Computed values

compound & case & theory & remark & result \\
\hline
Pca2_1 Hf$_{0.5}$Zr$_{0.5}$O$_{2}$:(Gd,Ga) with 6.25% Gd and 6.25% Ga on the cation sublattice and 3.12% charge-compensating V_O on the O sublattice & stress-free, one quasi-random Hf14Zr14Gd2Ga2O62 cell, single domain, axis 1 the long one and 3 along the polarization as counted from fluorite & r2SCAN & not checked against measurements & piezoelectric constant d33 -2.5 pm/V; piezoelectric constant d31 -2.7 pm/V; piezoelectric constant d32 -2.0 pm/V; piezoelectric constant d15 -1.4 pm/V; piezoelectric constant d24 8.2 pm/V; piezoelectric constant d33,f of a clamped film (along c) -3.91 pm/V \\
dissociation of adsorbed CH$_{3}$CH$_{2}$CH$_{3}$ into adsorbed CH$_{3}$CHCH$_{3}$ and H on the Ni/Si-terminated NiSi(111) surface & - & harmonic transition-state theory on RPBE//rev-vdW-DF2 & the reactant is unbound in this method, so this means little & log10 of the forward rate constant in s⁻¹ (200 °C) -1.3; log10 of the forward rate constant in s⁻¹ (300 °C) 1.0; log10 of the forward rate constant in s⁻¹ (400 °C) 2.7 \\